First-principles data

r2SCAN ΔSCF run on wurtzite GaN [P6_3mc], defect pair of P incorporated on the N sublattice and Ca incorporated on the Ga sublattice, charge +1, atom: Ca with 3 N at 2.22 to 2.25 Å and 1 P at 2.64 Å, part of the defect (remark: such values missed their lab check, which had only other elements) finished: core-level Ca 2p binding-energy shift (relative to Ca on Ga's site at charge -1) = 1.35 eV, initial-state part of the Ca 2p shift (relative to Ca on Ga's site at charge -1) = 1.54 eV, final-state (screening) part of the Ca 2p shift (relative to Ca on Ga's site at charge -1) = -0.19 eV
HSE06 ΔSCF on r2SCAN geometries run on 2H-AlN, defect pair of O incorporated on the N sublattice and Ca incorporated on the Al sublattice, charge 0, atom: Ca with 4 N at 2.18 to 2.92 Å and 1 O at 2.21 Å, part of the defect (remark: such values missed their lab check, which had only other elements) finished: core-level Ca 2p binding-energy shift (relative to Ca on Al's site at charge -1) = 1.12 eV